First-principles data

Within HSE06, Cu2CdGeSe3Te (space group Cm) (remark: doubtful: it includes the strain energy of another functional's geometry) is found to have an E$_{form}$ of -0.42 eV per atom.
Co$_3$NbTe$_4$ (space group P$\bar{4}$3m, No. 215) was studied in PET-OMat-S (machine-learned potential), where its bulk modulus B$_0$ equals 36 GPa.
Within HSE06, Ag$_2$InS$_4$Sc (space group P2/m, No. 10) (same cell size and shape as ScAg$_2$BiS$_4$) is found to have a calculated minimum direct band gap of 0.996 eV and a median photon energy hν for optical transitions of 5.481 eV.
PRhTh (space group F$\bar{4}$3m, No. 216) was studied in MACE-MPA-0 (machine-learned potential) (remark: without LO-TO splitting), where its highest Γ-point phonon frequency equals 172 cm-1.
AgAu$_3$Bi$_2$In$_3$ (space group C222$_1$, No. 20) (same cell size and shape as Au$_3$AgIn$_3$Sb$_2$) was studied in PBEsol, where its calculated band-gap energy equals 0.00 eV.
Heusler GaRu$_2$Ti was studied in PET-OMat-S (machine-learned potential), where its bulk modulus B$_0$ equals 206 GPa.
Within HSE06+BSE, Al$_2$O$_6$Te (space group P$\bar{3}$1m, No. 162) is found to have a binding energy E$_b$ of the lowest-energy direct exciton of 0.475 eV, an E$_{opt}$ (first bright exciton) of 3.285 eV and a refractive index at 589 nm including excitonic effects of 1.941.
Within PET-OMat-S (machine-learned potential), Rh3Ni2Cu (space group P3m1) is found to have a mean atomic volume of 12.9 Å3/atom.
Within HSE06, Mo$_2$OsTe$_4$ (space group P$\bar{1}$, No. 2) is found to have a calculated minimum direct band gap of 0.918 eV.
Fe$_5$Ni$_3$ (space group I4/mmm, No. 139) was studied in PBEsol, where its E$_{form}$ equals 0.08 eV per atom.
AlB$_4$Ti (space group P6/mmm, No. 191) ((11$\bar{2}$0) plane strained biaxially by -3%) was studied in CHGNet 0.3.0 (machine-learned potential), where its energy difference ΔE with respect to the unstrained lattice equals 11.43 meV/atom and its avg. in-plane stress (+ = tension) equals -7.780 GPa.
Within rev-vdW-DF2, C$_2$H$_6$N$_4$Se$_2$ (space group P2$_1$/c, No. 14) (at a pressure of 4.5 GPa) (remark: doubtful: it relaxed to a cell whose proportions differ from the given one's by over 8%) is found to have an electron effective mass of 1.33 m_0.